trigonal Ti₂Hf₄CN₅ (space group P3m1, trigonal), neutral Hf vacancy defect (VHf) (site 4 of 4), 48-atom cell, from the pure elements / PET-OMat-S (machine-learned potential) / defect formation energy 5.17 eV
tetragonal Sc₄CSeS₂ (space group I4/mmm, tetragonal) / PBEsol / N(E) within ~0.4 eV of EF 0.351 states/eV per atom / modulus of rigidity (Hill average) 75.26 GPa / E_VRH 183.7 GPa / second-order elastic constant C11 267.6 GPa / second-order elastic constant C12 31.91 GPa / second-order elastic constant C13 36.37 GPa
(1 0 0)-oriented tetragonal VMnYSi₂ surface (space group I4̄m2, tetragonal), 7.6 Å film / r2SCAN (remark: doubtful) / work function 4.06 eV
(1 1 0)-oriented cubic BiNa₂Cs surface (space group Fm3̄m, cubic), 11.5 Å film / r2SCAN / mean nearest-neighbour distance 3.339 Å / film thickness measured between the outermost atomic centers 12.14 Å / smallest interatomic separation 3.141 Å
BaCaZnIn (space group F-43m), neutral H interstitial, 32-atom cell / PBEsol / N(E) within ~0.4 eV of EF 0.681 states/eV per atom
TaNb5W (space group Cm) / r2SCAN / D_calc 11.14 g/cm^3 / mean nearest-neighbour distance 2.812 Å / cell parameter a 10.38 Å / lattice parameter b 3.271 Å / lattice parameter c 7.354 Å / angle β between the conventional lattice vectors a and c 98.20 °
(1 0 0)-oriented tetragonal Pt₄La₄Sr surface (space group I4/m, tetragonal), 19.1 Å film / HSE06 (remark: doubtful: it includes the strain energy of another functional's geometry) / γ_surf 0.66 J m-2
monoclinic Al₆CoRh₂Ru₃ (space group C2/m, monoclinic), substitutional Ag on the Ru site (AgRu) (site 1 of 2), 1 in 6 / HSE06 / substitution energy 1.52 eV
hexagonal TlYSSe (space group P6₃mc, hexagonal), substitutional Te on the S site (TeS), 1 in 8 / LC-ωPBE / computed max. energy gap near EF 5.912 eV / computed highest occupied to lowest unoccupied eigenvalue gap 5.912 eV
(112̄0)-oriented trigonal CoSb₂O₆ surface (space group P3̄1m, trigonal), 10.4 Å film / r2SCAN (remark: not the ground state) / highest spin moment of any atom 2.729 Bohr magnetons
(1 0 0)-oriented tetragonal AlPdBaSi₂ surface (space group I4̄m2, tetragonal), 8.6 Å film / PET-OMAD-S (machine-learned potential) / γ_surf 0.89 J m-2
stannite-type SnZnCu₂Se₄, substitutional Cr on the Cu site (CrCu), 1 in 8 / PET-OMat-S+D3(BJ) (machine-learned potential) / substitution energy 0.56 eV
(1 0 0)-oriented tetragonal Zn₂BaAsSb surface (space group P4/nmm, tetragonal), 4.8 Å film / HSE06 / work function 3.95 eV
(0 0 1)-oriented orthorhombic Pd₂Mg surface (space group Pnma, orthorhombic), 4.1 Å film / r²SCAN+SOC / γ_surf 1.48 J m-2
cubic AlCuRhHf (space group F4̄3m, cubic), substitutional Sc on the Hf site (ScHf), 1 in 8 / SG4 / substitution energy -0.13 eV
trigonal AuPd₂Te₆ (space group P3̄1m, trigonal) / HSE06 (remark: doubtful: it includes the strain energy of another functional's geometry) / ΔEf -0.27 eV/atom
tetragonal NiMn₂Cr (space group P4/mmm, tetragonal), substitutional vanadium on the Cr site, 1 in 8 / SevenNet-l3i5 (machine-learned potential) (remark: doubtful: it relaxed to a cell whose proportions differ from the given one's by over 8%) / substitution energy -0.12 eV
MgAs₂, film, in (001) orientation,, about 8 Å thick, with P for the outermost As / PBEsol / CBM depth below vacuum 3.67 eV
rhombohedral Ni₃Ta (space group R3̄m, rhombohedral) / HISS / N(E) within ~0.4 eV of EF 0.243 states/eV per atom
CaMg4La5 (space group P4/mmm), (110) surface, 11.1 Å film / r2SCAN / work function 3.00 eV
monoclinic Y₂SiGe₂ (space group C2/m, monoclinic) / PBEsol / volume 20.3 Å^3/atom
rhombohedral Ga₄HgSb₄Te (space group R3m, rhombohedral) / HSE06 / computed Eg^dir 0.458 eV
(0 1 0)-oriented orthorhombic Mo₃Nb₂Ti surface (space group Cmm2, orthorhombic), 4.5 Å film / r²SCAN+D3(BJ)-ATM / γ_surf 2.80 J m-2
(1 1 0)-oriented cubic AlRu₂W surface (space group Fm3̄m, cubic), 6.4 Å film / r2SCAN / work function 4.79 eV
(0 0 1)-oriented orthorhombic ordered Sn₀.₅Ge₀.₅O₂ surface (space group Pmmm, orthorhombic), 9.8 Å film / MACE-MPA-0+D3(BJ) (machine-learned potential) / γ_surf 1.34 J m-2
rhombohedral Ni₄Pt₃ (space group R3m, rhombohedral), substitutional Pd on the Ni site (PdNi) (site 2 of 4), 25% Pd / PBEsol / N(E) within ~0.4 eV of EF 1.441 states/eV per atom / spin polarization near EF -45.70 % / total spin moment ms of the cell 3.448 Bohr magnetons / highest spin moment of any atom 0.864 Bohr magnetons
triclinic Sn₃Ta₂Se₁₀ (space group P1̄, triclinic), substitutional Bi on the Sn site (BiSn) (site 1 of 2), 1 in 6 / BEEF-vdW / N(E) within ~0.4 eV of EF 0.279 states/eV per atom
orthorhombic AlFeMgO₄ (space group Imma, orthorhombic) / TASK / highest spin moment of any atom 4.178 Bohr magnetons
hexagonal Co₂ScC (space group P6₂22, hexagonal) / r2SCAN / cell parameter a 4.699 Å / lattice parameter c 7.035 Å
KLiCu2Cl4 (space group I222) / mBEEF / directionally averaged hole effective mass (harmonic mean) 1.589 m_e
GaBNP (space group P3m1), (11-20) surface, 4.8 Å film / LDA / ionization potential (IP) 5.71 eV
(1 1 0)-oriented tetragonal InAgZr₂ surface (space group P4/mmm, tetragonal), 6.6 Å film / HISS / N(E) within ~0.2 eV of EF 0.614 states/eV per atom